Calculated properties

According to PBE-D3(BJ), SiO2 with the LAU topology at 335 K and 0.8 bar has an energy ΔE above the quartz-type phase of 11.5 kJ/mol per T.